DFT (r2SCAN) gives tetragonal Sc8In (I4/mmm) a lattice parameter a of 9.837 Å, a c-axis length of 4.519 Å, a crystal density of 3.603 g/cm3, an average nearest-neighbor distance ⟨d_NN⟩ of 3.211 Å and a mean interatomic distance between scandium and its 12 nearest neighbouring atoms of 3.254 Å.
DFT (r2SCAN) predicts that rhombohedral Hf3P4 (R-3m) has an E_form of -0.98 eV per atom.